Computed values

With B3LYP, we obtain for CdMg2SeTe2 (space group P3m1) a calculated minimum direct band gap of 2.384 eV. Calculations on CdSnPbBr<sub>6</sub> (space group P312) (at 8 GPa) with HSE06@PBE yield a calculated minimum direct band gap of 1.721 eV. Calculations on SnGeSiSe<sub>6</sub> (space group P2) (ε<sub>biax</sub> = +0.8% in the (100) plane) with HSE06@PBE yield a calculated minimum direct band gap of 1.050 eV. With WC, we obtain for Al2PAs (space group R3m) (at 2 GPa) a calculated minimum direct band gap of 2.124 eV.